Calculated properties

Q: What does DFT-LDA give for polar orthorhombic (Pca21) ZrO2 with N on 3.12% of the anion sites and compensating vacancies on 1.56% of the O sites (clamped to the polar phase's (111) plane at -2% biaxial strain, in its own lowest orientation, Zr32O61N2 cell) (remark: not checked against measurements)?
A: The pseudocubic lattice parameter, shortest axis is 4.998 Å, the intermediate pseudo-cubic cell parameter is 5.020 Å and the pseudocubic long-axis length is 5.164 Å.

Task: estimate the PW6B95-D3(BJ)//ωB97X-D3(BJ) result for the gas-phase reaction Ta(OH)2F3 + H2O → Ta(OH)3F2 + HF (remark: the same calculation in ωB97M-V missed its lab check on transition metals' reaction enthalpies).
Answer: ΔH_rxn at 298 K 36.6 kJ mol⁻¹

Q: What does rev-vdW-DF2//r2SCAN+rVV10 give for SiH2Cl2 adsorbed on AlN(10-10), with one F on each top Al and one H on each top N (coverage 1.08 per nm², reacted: split into SiH2FCl (with F from the surface, unbound) and Cl (on Al), 1 Si-Cl bond opened) (remark: not checked against measurements; other products may be lower)?
A: The E_ads for reactive adsorption from the gas phase (negative if exothermic) is -0.58 eV.

Task: estimate the r2SCAN meta-GGA result for mode I cleavage on (10-10) in BeO (beryllium monoxide) (space group P6_3mc) (wurtzite, cleaved across the 1.56 Å interlayer spacing, mixed Be/O termination on both faces) (remark: not checked against measurements).
Answer: work of cleavage into two relaxed (1×1) surfaces 2.84 J/m2, sum of the unrelaxed surface energies of the two cleavage faces (γ_1 + γ_2) 4.85 J/m2, critical cleavage stress σ_c for rigid separation 40.9 GPa, critical opening δ_c at peak cohesive stress 0.4 Å and rigid decohesion energy per bond crossing the cleavage plane 1.79 eV

Q: What does r2SCAN meta-GGA give for an O atom (bonded to 4 In; 2.96 Å from the defect) at an O vacancy (charge 0; the missing O was bonded to 3 In; nearest metals In at 1.7 Å, In at 1.8 Å, In at 2.1 Å, In at 3.5 Å and In at 3.8 Å) in non-crystalline In-Zn oxide of metal composition In:Zn = 5:1 (remark: such values missed their lab check; a learned potential made the glass; it may ionize in a larger cell)?
A: The ¹⁷O quadrupolar coupling constant C_Q is 2.43 MHz and the electric field gradient asymmetry parameter is 0.33.

Task: estimate the HSE06 hybrid DFT result for a pair made of Y replacing La and Zr replacing La in hexagonal lanthanum(III) oxide (space group P-3m1) (charge 0, spin 1/2, about Cs symmetry, nucleus: O with 1 Zr at 2.12 Å, 1 Y at 2.25 Å and 2 La at 2.43 Å, 2.12 Å from the atom with the most spin) (remark: this charge is never the stable one).
Answer: site-projected net spin of p character (PAW sphere) 0.018 electrons

Task: estimate the transition-state theory on r2SCAN+rVV10 result for the etch step F2(g) → F (on a further Ge) + F (on the site's neighbour Si and a further Ge), with the surface's Si-Ge parted (the first reaction of F2 near the Si-Si back bond of (*Si)2SiF2; once the site has reacted with 1 F2) on (2×1) Si0.5Ge0.5(100) with one fluorine atom chemisorbed on each atom of the surface dimers (near the site: one Si that starts bonded to Si at 2.33, Ge at 2.39, Ge at 2.39 and Ge at 2.40 Å, 1.22 nm² cell) (remark: this method missed its lab check on barriers; another bond may react more easily; one random arrangement of the alloy).
Answer: log base 10 of the number of barrier crossings per second per open site from the gas at 250 °C and 1 Torr 4.5, log base 10 of the number of barrier crossings per second per open site from the gas at 600 °C and 1 Torr 4.2, decadic logarithm of the barrier-crossing rate constant in s⁻¹ from the adsorbed state at 25 °C 11.7 and decadic logarithm of the barrier-crossing rate constant in s⁻¹ from the adsorbed state at 250 °C 12.1

Task: estimate the ωB97M-V//ωB97X-D3(BJ) result for the gas-phase dissociative electron attachment e⁻ + Hf(OMe)4(py) → Hf(OMe)4⁻ + pyridine (py: pyridine) (remark: not checked against measurements).
Answer: thermochemical onset at 0 K 1.45 eV

Q: What does r2SCAN meta-GGA give for a pair made of N replacing S and Ti replacing Mo in molybdenite (molybdenum(IV) sulfide) (space group P6_3/mmc) (2H structure, lattice parameters fixed at measured values, net charge -1) (remark: such values missed their lab check, which had only other elements)?
A: The ΔE_B(Mo 3d) relative to the perfect crystal (initial state, mean of 2 atoms 2.4 Å from the defect centre) is -0.47 eV, the initial-state S 2p core-level binding energy shift relative to the pristine crystal for an atom 2.4 Å from the defect center is -1.02 eV, the ΔE_B(S 2p) relative to the perfect crystal (initial state, mean of 2 atoms 2.7 Å from the defect centre) is -0.79 eV, the ΔE_B(S 2p) relative to the perfect crystal (initial state, mean of 2 atoms 3.2 Å from the defect centre) is -0.84 eV, the ΔE_B(Mo 3d) relative to the perfect crystal (initial state, mean of 2 atoms 3.4 Å from the defect centre) is -0.48 eV and the ΔE_B(S 2p) relative to the perfect crystal (initial state, mean of 2 atoms 3.4 Å from the defect centre) is -0.49 eV.

Q: What does HSE06 on r2SCAN geometries give for an O atom (neighbours Ga at 1.81 Å (which has 4 O), Ga at 1.85 Å (4 O), In at 2.31 Å (3 O); 3.57 Å from the defect) at an O vacancy holding one H (charge -1; as H on metal; the missing O was bonded to 1 In, 1 Ga and 1 Zn; nearest metals In at 1.6 Å, Zn at 1.9 Å, Ga at 2.1 Å, Ga at 3.1 Å and Ga at 3.3 Å) in non-crystalline In–Ga–Zn oxide with [In]:[Ga]:[Zn] = 1:2:1 (remark: such values missed their lab check; a learned potential made the glass; it may ionize in a larger cell; metals trap two of the electrons, and in HSE06 such forms are almost never as stable as charge +1; includes a lasting rearrangement of the glass)?
A: The ¹⁷O quadrupolar coupling constant C_Q is 5.16 MHz and the electric field gradient asymmetry parameter is 0.64.

Q: What does rev-vdW-DF2 give for SiH4 adsorbed on Mo(321) precovered with 10.8 F per nm² (1.11 nm² cell) (remark: this method missed its lab check on clean surfaces; the layer rearranges into a higher form than its reference, and a lower one may exist; an adsorbed state may be short-lived; it may split as it lands)?
A: The ΔE_ads (negative for stable adsorption) is -0.79 eV.

Task: estimate the CCSD(T) with measured sublimation enthalpies result for the reaction 2 WOF4(g) + 3 SiHCl3(g) + 3 H2(g) → W(s) + WO2F2(g) + 3 SiF2(g) + 9 HCl(g).
Answer: reaction enthalpy ΔH at T = 298 K 6.47 eV

Task: estimate the optB86b-vdW on r2SCAN geometries result for Be diffusion by exchange with a vacancy in WC (tungsten monocarbide) (space group P-6m2) (replacing tungsten, with a tungsten-site vacancy as its partner) (remark: not checked against measurements; may not be converged with the cell's size; the host rearranges differently round the pair and the lone vacancy).
Answer: impurity–vacancy binding energy (positive if attractive) 0.99 eV

Task: estimate the r2SCAN meta-GGA result for an O atom (bonded to 1 In and 2 Ga; 1.85 Å from the defect) at an O vacancy (charge +2; the missing O was bonded to 3 Ga; nearest metals Ga at 2.3 Å, Ga at 2.3 Å, Ga at 2.9 Å, Zn at 3.0 Å and Ga at 3.0 Å) in non-crystalline In–Ga–Zn oxide with [In]:[Ga]:[Zn] = 1:4:1 (remark: not checked against measurements; a learned potential made the glass; includes a lasting rearrangement of the glass; without the cell's charged background, about 0.2 eV higher per unit of positive charge; with the core hole its sign may differ).
Answer: initial-state O 1s binding energy relative to the average for oxygen in the defect-free film 0.15 eV and initial-state oxygen 1s core-electron binding energy minus that of the same atom without the defect 0.25 eV

Task: estimate the rev-vdW-DF2 with HSE06 band edges result for interstitial Au in zinc-blende AlP (space group F-43m) (with the pure elements as reservoirs) (remark: a lower state may be missing; not checked against measurements).
Answer: defect formation enthalpy with the Fermi energy at midgap 2.36 eV and defect charge state q (E_F at midgap) 1 e

Task: estimate the PBEsol on rescaled r2SCAN geometries result for mode I cleavage on (210) in Ir (iridium) (space group Fm-3m) (interlayer spacing 0.86 Å at the cleavage plane) (remark: not checked against measurements).
Answer: work of cleavage into two relaxed (1×1) surfaces 7.10 J/m2, sum of the unrelaxed surface energies of the two cleavage faces (γ_1 + γ_2) 7.55 J/m2 and rigid-block cohesive strength estimated at the separation of maximum traction in r2SCAN 43.7 GPa

Q: What does ωB97X-D3(BJ) give for the gas-phase conversion of ScBr3 to Sc(SiCl3)Br2 via silylation by SiHCl3 with release of HBr?
A: The Sc–Br bond distance (reacting bond, first reactant) is 2.41 Å, the Mayer bond order of the reacting Sc-Br bond in the first reactant is 1.12, the Sc Hirshfeld charge (first reactant) is 0.59 e, the length of the reacting H–Si bond in the second reactant is 1.47 Å and the BO_Mayer(H–Si) of the reacting bond in reactant 2 is 0.94.

Task: estimate the HISS result for an Al-vacancy defect near the interface of pseudomorphically strained Al0.5Ga0.5N on GaN(0001) (Ga-polar (0001) GaN/Al0.5Ga0.5N interface 1, 1.6 Å into the Al0.5Ga0.5N, site with 4 N bonds) (remark: one site in one model; the same calculation in HSE06 missed its lab check).
Answer: 0/-1 trap level above the GaN valence band edge 1.66 eV, -1/-2 trap level above the GaN valence band edge 2.18 eV and -2/-3 trap level above the GaN valence band edge 2.62 eV

Q: What does HSE06 on r2SCAN geometries give for Be-substituted cubic BN (F-43m) ([Be] = 1.3×10²¹ cm⁻³, 1.56% of B sites) (neutral dopants arranged periodically, fixed undoped r2SCAN cell, without spin-orbit interaction) (remark: not checked against measurements)?
A: The hole Fermi energy measured down from the top of the valence band is 0.206 eV and the CBM position above E_F is 5.900 eV.

Q: What does r2SCAN with half a core hole give for an O atom (neighbours In at 2.08 Å (which has 5 O), In at 2.09 Å (4 O), In at 2.18 Å (6 O); 2.61 Å from the defect) at an O vacancy (charge 0; the missing O was bonded to 3 In and 1 Zn; nearest metals In at 1.7 Å, Zn at 1.9 Å, In at 2.5 Å, In at 2.6 Å and In at 3.2 Å) in non-crystalline In–Ga–Zn oxide with [In]:[Ga]:[Zn] = 2:1:3 (convolved with a 1 eV broadening function, energies calibrated on the observed peak of ZnO) (remark: such values missed their lab check; a learned potential made the glass; includes a lasting rearrangement of the glass)?
A: The oxygen K-edge photoabsorption onset (defined by σ reaching 0.25 Mb) is 530.39 eV, the center of mass of the O K-edge XAS spectrum between 528 and 548 eV is 538.49 eV, the energy position of peak 1 of 3 in the O K-edge X-ray absorption near-edge structure is 533.8 eV, the O K-edge NEXAFS peak energy (2nd peak out of 3) is 537.3 eV and the position of the 3rd of 3 oxygen K-edge X-ray absorption peaks is 539.4 eV.

Q: What does r2SCAN+rVV10 give for a cluster of 4 aluminum atoms on the otherwise adsorbate-free (110) face of rutile TiO2 (lowest total energy among the structures sampled, no cluster-surface reaction) (remark: this method missed its lab check; an atom lies within the surface; the lowest form lies wholly beneath the top layer; the intact adatom is only metastable; depends on the slab's thickness)?
A: The energy released per atom when isolated adatoms aggregate into the cluster (positive if exothermic) is -0.36 eV and the reaction energy for cluster(N) → cluster(N−1) + isolated adatom, all adsorbed is -0.63 eV.

Task: estimate the PBEsol + Landauer transport result for Ta-for-Ti substitution at the (131) twin boundary of C54-TiSi2 (solute coverage 1.37 nm⁻², axes a < b < c) (remark: the same calculation in r2SCAN missed its lab check on pure metals' clean boundaries; the solute hardly binds there; the solute's site lies off the boundary plane; may not be converged).
Answer: solute contribution to the specific grain boundary resistance 0.040 fΩ m², RA product 1.96 fΩ m², average reflection probability R 54.9 % and Landauer conductance divided by cross-sectional area 0.2808 ×10¹⁵ S/m²

Task: estimate the CCSD(T)//ωB97X-D3(BJ) result for gaseous Al(CH2SiMe3)Cl2 (name: dichloro(trimethylsilylmethyl)aluminium).
Answer: ionisation energy (vertical) 10.09 eV

Task: estimate the DD-PBE0 on r2SCAN geometries result for an extra Ni atom in amorphous SiOCN with 11% H (charge -1, Fermi level at mid-gap, mean over cells' lowest sites) (remark: not checked against measurements; the glass is a bond-switching model; this method may prefer other sites).
Answer: solution energy with a gas-phase Ni atom as reference -0.47 eV